{"formula": "CH3CH(CH3)N surface species on a CoSi2(111) slab with silicon termination", "xc": "rev-vdW-DF2", "nearest surface Si distance from adsorbate N [Å]": 1.71, "nearest surface Co distance from adsorbate N [Å]": 1.88, "carbon–carbon bond length in the adsorbate [Å]": 1.53, "C–N bond length in the adsorbate [Å]": 1.45}
{"formula": "NH2 adsorbed on Mo/Si-terminated tetragonal MoSi2(110)", "xc": "rev-vdW-DF2", "nearest surface Si distance from adsorbate N [Å]": 1.85, "nearest surface Mo distance from adsorbate N [Å]": 2.31, "max. N-H bond length (adsorbate) [Å]": 1.03}
{"formula": "clean NiSi(010) with adsorbed NH3, face indexed in Pnma with b the shortest axis", "case": "0.89 intact molecules per nm²", "xc": "RPBE", "remark": "the thin slab distorts; the surface is metastable, as it has a lower form", "minimum N-Si distance between adsorbate N and surface Si [Å]": 2.01}
{"formula": "N2O adsorbed on bare Si(100), with buckled dimers (p(2×2))", "case": "coverage 0.85 per nm², intact", "xc": "r2SCAN+rVV10", "remark": "at best metastable, as a reacted form is lower in r2SCAN+rVV10", "minimum N-Si distance between adsorbate N and surface Si [Å]": 1.80, "largest Δd(N-N) on adsorption [Å]": 0.174, "largest change in N–O bond distance upon adsorption [Å]": 0.042}